compound & space group & system & theory & remark & result \\
\hline
F replacing O in the TiN(001) / a-HfO2 / TiN(001) stack & - & N = 8.6×10¹³ cm⁻², a-HfO2 site coordinated to 3 Hf, 4.5 Å from the electrode's outermost plane at interface 1 & hybrid DFT (HSE06) & one site in one model & Bader electrons gained by the electrode from the defect 0.51; nearest-neighbour distance of the F atom (F–Hf) 2.1 Å; Bader partial charge of F -0.80 e \\
rutile TiO2 with 1 Ga for Ti and 1 V for Ti in 8 formula units & - & lowest arrangement found, stress-free, space group P1 & DD-PBE0 on r²SCAN+rVV10 geometries & not checked against measurements & calculated energy gap 2.93 eV \\
gas-phase dissociative electron attachment e⁻ + Fe(acac) → Fe + acac⁻ & - & acac: acetylacetonato & B2GP-PLYP-D3(BJ)//ωB97X-D3(BJ) & not checked against measurements; a ground state's spin is unsure & reaction threshold energy from thermochemistry at 0 K 0.65 eV \\
CaGeO3 in its perovskite form & - & space group 62 (Pnma), zero-stress equilibrium geometry & r²SCAN+rVV10 & not checked against measurements & O weight at the valence band maximum (VBM) 0.95; normalized projection of the CBM onto Ge atoms 0.50; normalized projection of the CBM onto O atoms 0.48 \\
amorphous SiO2 with surface trimethylsilyloxy (2.1 nm⁻²) and OH (2.1 nm⁻²) species & - & band of the O-H stretch of hydrogen-bonded OH bonded to Si (one mode per cell), simulation cell of 1.5 nm² & r²SCAN+rVV10 & such values missed their lab check in r2SCAN+rVV10; one small patch, and a learned potential made the glass & harmonic wavenumber 3522 cm^-1; vibrational wavenumber in the harmonic approximation with hydrogen exchanged for deuterium 2570 cm^-1 \\
an isolated pair of neutral Mg and Xe atoms & - & lowest electronic state found, relative to the separate atoms & scalar-relativistic PBE0 & not checked against measurements & V(r = 1.1 Å) 84.47 eV; V(r = 1.2 Å) 60.61 eV; V(r = 1.3 Å) 44.28 eV; V(r = 1.4 Å) 32.54 eV; V(r = 1.5 Å) 23.90 eV; V(r = 1.6 Å) 17.53 eV \\
4H-SiC & - & substitutional Ti on the Si site paired with the C vacancy (Ti_Si–V_C), 4H polytype, charge -1, spin 1/2, on the hexagonal site of C and the quasi-cubic site of Si, about Cs symmetry, nucleus: Si with 3 C at 1.90 to 1.91 Å and 1 Ti at 2.63 Å, 2.63 Å from the atom with the most spin & PBEsol on HSE06 geometries & the isotropic part lacks core polarization & isotropic HFCC of ²⁹Si 22.2 MHz; axial component b of the ²⁹Si hyperfine tensor (A∥ = a + 2b) 0.98 MHz \\
gas-phase EI fragmentation GaFCl + e⁻ → [GaF]⁺ + Cl + 2e⁻ & - & - & ωB97M-V//ωB97X-D3(BJ) & not checked against measurements & reaction threshold energy from thermochemistry at 0 K 12.42 eV \\
ZrAl & Cmcm & stoichiometric crystal & r²SCAN + transition-state theory with r²SCAN vibrations & this method missed its lab check on diffusion in compounds; a lower path may exist & Arrhenius activation energy of the b-axis net-transport diffusion coefficient (not the tracer one) of Zr at 300 °C 4.90 eV; base-10 logarithm of the net-transport diffusion coefficient of zirconium along [010], as distinct from its tracer value, in cm²/s at 100 °C -66.3; base-10 logarithm of the net-transport diffusion coefficient of zirconium along [010], as distinct from its tracer value, in cm²/s at 300 °C -43.2; base-10 logarithm of the net-transport diffusion coefficient of zirconium along [010], as distinct from its tracer value, in cm²/s at 400 °C -36.8; pre-exponential factor of the net-transport (non-tracer) diffusion coefficient of Zr along the b axis 0.8 cm²/s; ΔV* for Zr diffusion ∥ b (net transport, not tracer) 0.13 atomic volumes \\
In-Ga-O in the amorphous phase (In:Ga at. ratio 2:1) & - & In atom (bonded to 5 O at 2.05 to 2.22 Å), defect-free, melt-quenched sample 2 & HSE06 on r²SCAN geometries & such values missed their lab check, which had only other elements; a learned potential made the glass & ¹¹⁵In quadrupolar coupling constant C_Q -326 MHz \\
gas-phase reaction cymene → cyclo[C(C(CH3)2)CHCHC(CH3)CHCH] + H & - & cymene: p-cymene & a collision-limit estimate on r²SCAN-D4//PBE0-D3(BJ) with Lindemann falloff & not checked against measurements & log k upper limit (base 10, k in s⁻¹) at 300 °C and 100 Pa N2 -13.3 \\
non-crystalline InGaZnO4 & - & O atom (bonded to 3 In and 1 Ga; 2.95 Å from the defect) at interstitial H (charge -1; as a hydroxyl; nearest metals Ga at 2.5 Å, Ga at 2.7 Å, In at 2.7 Å, Zn at 2.7 Å and Ga at 2.8 Å) & HSE06 on r²SCAN geometries & such values missed their lab check; a learned potential made the glass; it may ionize in a larger cell; metals trap two of the electrons, and in HSE06 such forms are almost never as stable as charge +1; includes a lasting rearrangement of the glass & nuclear quadrupole coupling constant C_Q of ¹⁷O 1.76 MHz \\
Cu & - & Hf on a lattice site (Hf_Cu) & DFT-PBEsol & this method missed its lab check & diagonal component of the isotropic elastic dipole tensor, P_11 = P_22 = P_33 (positive for lattice expansion) 10.9 eV \\
Si dangling bond bonded to two C atoms and one N atom near the interface between nitrided SiO$_{2}$ and 4H-SiC(11$\bar{2}$0) & - & 0.6 Å into the 4H-SiC from interface 1, total charge 0, reaction: Si-H → bare Si + H in a nearby bond & r²SCAN + transition-state theory with a kT/h prefactor & one path at one site in one model; the bonds that change differ from those named; the same calculation in HSE06 missed its lab check & lg(k_f/s⁻¹), ZPE-corrected, at 125 °C -26.4; lg(k_f/s⁻¹), ZPE-corrected, at 400 °C -10.1; log10 of the ZPE-corrected reverse rate constant in s⁻¹ at 125 °C 7.4; log10 of the ZPE-corrected reverse rate constant in s⁻¹ at 400 °C 9.9 \\
Si at the Σ9 (114)[1-10] symmetric tilt grain boundary in bcc Mo & - & one solute atom per 0.84 nm² & DFT (r2SCAN) & only its sign was checked against measurements & effect of solute on work of separation, per solute atom, Rice-Wang (positive = cohesion-enhancing, negative = embrittling), ground-state solute site on either fracture surface -0.47 eV; W_sep(segregated) − W_sep(clean), solute at the lowest-energy site on either fracture surface -0.09 J m⁻² \\
single-atom F adsorbate on the mixed Al+Ni termination of NiAl(110) & - & - & detailed balance with unit sticking on rev-vdW-DF2 & this method missed its lab check on binding energies & log10(k_des/s⁻¹) at 200 °C -37.4; log10(k_des/s⁻¹) at 300 °C -28.5; log10(k_des/s⁻¹) at 400 °C -22.2 \\